amorphous ternary oxide containing gallium and zinc in a mole ratio of 1 to 5, Ga atom (bonded to 4 O at 1.82 to 1.88 Å) (the lower in coupling of 2 such), defect-free, melt-quenched sample 7 by r2SCAN with semicore states (remark: such values missed their lab check; a learned potential made the glass) -> ⁷¹Ga quadrupolar coupling constant C_Q 10.5 MHz
Ti (P63/mmc), one phosphorus atom captured by a single vacancy, P adjacent to 12 Ti by r2SCAN meta-GGA -> shortest phosphorus-titanium distance 2.78 Å, P offset from the closest perfect-lattice Ti position (a vacancy) 0.00 Å
amorphous ternary oxide containing gallium and zinc in a mole ratio of 5 to 1, O atom (bonded to 3 Ga; 2.87 Å from the defect) at interstitial H (charge +1; as a hydroxyl; nearest metals Ga at 2.5 Å, Ga at 2.6 Å, Ga at 3.1 Å, Ga at 3.4 Å and Ga at 3.5 Å) by r2SCAN meta-GGA (remark: such values missed their lab check; a learned potential made the glass) -> electric quadrupole coupling constant C_Q of the O-17 nucleus 5.45 MHz, asymmetry parameter of the nuclear quadrupole interaction 0.17
reaction Al(Me-amd)I2* → AlI2* + Me-amd* on Al/Cu-terminated θ-CuAl2(101), Me-amd: N,N'-dimethylacetamidinate by harmonic transition-state theory on rev-vdW-DF2 (remark: this method missed its lab check on barriers) -> log10(kf/s⁻¹) at 200 °C 9.0, log10(kf/s⁻¹) at 300 °C 9.8, log10(kf/s⁻¹) at 400 °C 10.4, log10 of the reaction probability per incident gas molecule at 300 °C 0.0
P diffusion into the Si-terminated (112) surface of tetragonal WSi2, 1.2 P atoms/nm², from the lowest-energy site within 2.15 Å below the surface to the lowest-energy site at a depth of 2.15–4.3 Å by rev-vdW-DF2 (remark: not checked against measurements; a host atom moved far off its site; metastable, as a structure with a displaced host atom lies over 1 eV lower; the saddle leads to a state with a displaced host atom; not the effective barrier, as the route passes a lower minimum that would trap the atom) -> transition-state energy relative to the initial state, excluding zero-point energy 1.99 eV
Ge(001) with an overlayer of SiO2, Ge atom (bonded to 1 P at 2.40 Å and 3 Ge at 2.45 to 2.48 Å; bonded to the added P; 2.0 Å into the Ge from the interface) at a Ge dangling bond (backed by two Ge and one O) with P in place of the Ge (charge 0; 0.6 Å into the Ge from the interface) in a stack by HSE06 ΔSCF (remark: atoms' shifts narrowly missed their lab check; one small model of the interface) -> Ge 2p CLS vs. the average BE inside defect-free Ge 0.00 eV
Ir(111)/Pca2_1-Hf0.5Zr0.5O2(111)/Ir(111) junction in short circuit, 6 cation planes thick, ordered alloy, fcc Ir strained to fit the film, abrupt single-domain model, polarization counted from cubic fluorite, with 1/2 O removed and 1/2 F added for each outermost cation at its top interface, polarized away from the top interface by PBEsol with a finer k-mesh on r2SCAN+rVV10 geometries (remark: the same calculation in HSE06 missed its lab check) -> Schottky barrier for electrons ΦBn (P away from the contact) 1.54 eV, electron Schottky barrier height with polarization pointing toward the interface 1.94 eV, depth of the valence-band maximum below the electrode Fermi level (P away from the interface) 2.46 eV, EF − EV at the interface that the polarisation points towards 2.06 eV
hydroxylated α-Al2O3(1-102) substrate with 4.1 × 10¹⁴ terminal and 4.1 × 10¹⁴ bridging OH groups per cm², C atom (bonded to 3 H and C) of intact adsorbed EtOH, coverage = 0.82/nm2 by r2SCAN on r2SCAN+rVV10 geometries -> Q_Bader of C (ground state) 0.00 e, Bader charge of C with the core hole (hole charge included) -1.11 e, adsorbate Bader electron gain in the core-hole state (overstates charge transfer) 0.09
aqueous species Cu(C2H6O2)(H2O)2⁺, distorted T-shaped, singlet, ligand bound by 1 alcohol OH, protonated at alcohol O and coordinated alcohol O; ligand, in any protonation state: ethylene glycol by ωB97M-V/SMD//B3LYP-D4 with no outer waters -> E_HOMO -8.880 eV, LUMO level (possibly a diffuse orbital) 0.485 eV, continuum solvation energy -264.8 kJ mol⁻¹, dipole moment about the center of mass 5.90 D
amorphous SiO2 bearing 4.1 OH groups per square nanometer, Zr atom (in C2H6NZr; bonded to N, and to 4 O of the surface) of the adsorbed product of the step O-H* + (O)2Zr(NMe2)2* → (O)3Zr(NMe2)* + HNMe2 (earlier: Zr(NMe2)4 binds at O-H and loses NMe2 as HNMe2, then the grafted group loses NMe2 as HNMe2 to another O-H), coverage = 0.69/nm2 by r2SCAN ΔSCF on r2SCAN+rVV10 geometries (remark: its lab check passed, but had no case like this; one small patch, and a learned potential made the glass; the surface is metastable, as it has a lower form; its calibration, in a metal, may not carry over; the product may have lower forms; less sure for a transition metal in a compound) -> Zr 3d5/2 BE (vs. E_vac of the adsorbate-free surface, one-point calibration to experiment) 187.74 eV
monoclinic HfO2, Cu_i–La_Hf complex, net spin moment: 1 μB for charge +1, 0 μB for charge 0 by HISS (remark: the host also self-traps holes; such values missed their lab check) -> vertical emission energy for radiative hole capture at charge state 0 1.26 eV, Franck-Condon photoionization energy for hole release from charge +1 4.76 eV
bare cubic TaN(100), distorted, Ta atom (bonded to 5 N, and to N of the surface) of intact adsorbed Ta(NMe2)5, coverage 0.65 per nm² by r2SCAN+rVV10 (remark: the thin slab distorts; the surface is metastable, as it has a lower form; partly dissociated, with a bond stretched by over 18%) -> minimum Ta–N bond length 2.02 Å, longest Ta–N bond 2.49 Å, Ta–N bond length to the surface 2.09 Å, vertical position with respect to the top non-H surface atom prior to adsorption 2.4 Å
excess hydrogen atom in a-W4N, in the deepest energy well of each simulation box, averaged over boxes by r2SCAN meta-GGA (remark: a learned potential made the glass) -> dNN of H 1.88 Å, CN of H 3
CH2C(C)CH* → CH2CC* + CH* on aluminum-terminated D0₂₃-phase ZrAl3(110) by rev-vdW-DF2 (remark: this method missed its lab check) -> barrier height from the adsorbed reactant to the transition state 1.57 eV
zinc-blende SiGe, Mn_Si center, an ordered alloy, charge 0, spin 3/2, about C3v symmetry, nucleus: Si with 4 Ge at 2.38 to 2.40 Å, 3.92 Å from the atom with the most spin, mean of 3 alike by HSE06 hybrid DFT (remark: may be spin-contaminated; sensitive to the k-mesh; the isotropic part lacks core polarization) -> eigenvalue of A(²⁹Si) closest to zero -3.66 MHz, intermediate-magnitude principal value of the ²⁹Si hyperfine tensor -4.18 MHz, largest-magnitude principal component of A(²⁹Si) -4.84 MHz
MgO, N_O–B_Mg complex, charge -2, atom: N with 1 B at 1.34 Å and 5 Mg at 2.07 to 2.18 Å, part of the defect by HSE06 ΔSCF on r2SCAN geometries (remark: such values missed their lab check) -> ΔEB(N 1s) relative to N_O (q = -1) 1.74 eV